Computed values

CrSrF5 (space group C2/c); DFT-HSE06; calculated widest gap near the Fermi level 4.541 eV; calculated gap between filled and empty levels 4.541 eV; largest spin moment on one atom 2.549 μB
AlGaBeTe4 (space group I-4), neutral aluminum-on-gallium antisite defect (Al_Ga), 35-atom host supercell; r²SCAN+D4; calculated widest gap near the Fermi level 1.466 eV; calculated gap between filled and empty levels 1.466 eV
Zn2CdSe3 (space group P3m1), antimony at the cadmium position (Sb_Cd), 1 in every 4 substituted; DFT-HSE06 (remark: doubtful: the moment doesn't fit the electron count, so bands are partly filled on this k-mesh); calculated widest gap near the Fermi level 1.527 eV; calculated gap between filled and empty levels 0.000 eV; net spin moment of the cell 0.502 μB; largest spin moment on one atom 0.118 μB
Bi2Sb2S3Te3, neutral Bi-on-Te antisite (next to 2 Bi and 1 Sb) in a sheet, 20-atom cell; HISS; calculated widest gap near the Fermi level 0.952 eV; calculated gap between filled and empty levels 0.000 eV
NiPt3Ti4Ge4 (space group Amm2); DFT-PBEsol; calculated widest gap near the Fermi level 0.787 eV; calculated gap between filled and empty levels 0.787 eV
ScSbSe2Te (space group P1); r²SCAN+D3(BJ); calculated widest gap near the Fermi level 0.421 eV; calculated gap between filled and empty levels 0.421 eV
Si (space group P21/m), neutral interstitial helium (He_i), 36-atom host supercell; optPBE-vdW; calculated widest gap near the Fermi level 0.914 eV; calculated gap between filled and empty levels 0.914 eV; vs measured: undoped Si (Fd-3m): band gap 1.11 eV (300 K)
GaIn3Sc2N6 (space group C2/m), neutral gallium-on-indium antisite defect (Ga_In) (site 1 of 2), 36-atom host supercell; DFT-HSE06; calculated widest gap near the Fermi level 1.555 eV; calculated gap between filled and empty levels 1.555 eV